DFT results

| Compound | Symmetry | Theory | Calculated band gap [eV] |
|---|---|---|---|
| K3NpMo2O10 | P-1, no. 2 | r²SCAN+U | 2.79 |
| Lu4Zr3O12 | P-1, no. 2 | HSE06 | 5.84 |
| CoPt3O8 | R-3m, no. 166 | HSE06 | 2.16 |
| Ga2AlSn | R-3m, no. 166 | r2SCAN | 0.00 |
| NiClF3 | P1, no. 1 | HSE06 | 1.03 |
| BiMn2InO6 | R3, no. 146 | HSE06 | 1.10 |
| CuGe3Se4 | Pmn21 | HSE06 | 0.00 |
| Cs2K3NaBr6 | C2/m, no. 12 | HSE06 | 5.40 |
| Rb2PbMgCl6 | Fm-3m | HSE06 | 4.79 |
| Cs2KZn2F7 | I4/mmm, no. 139 | HSE06 | 6.66 |
| Rb2UOS3 | Immm, no. 71 | HSE06 | 1.69 |
| Ta3Ru | Pm-3n, no. 223 | r2SCAN | 0.00 |